First-principles data

Calculations on substitutional silicon (Si_Al) near the interface in an amorphous Al2O3-on-SiO2 stack, both layers amorphous (within a-Al2O3, 4.9 Å beyond interface 2, first shell of 5 O) with r2SCAN meta-GGA (remark: one site in one model; shallow levels aren't counted; includes a wider rearrangement of the stack) yield a stable charge with the Fermi level at the VBM of amorphous Al2O3 of 1 e and a stable charge with the Fermi level at the CBM of amorphous Al2O3 of -1 e.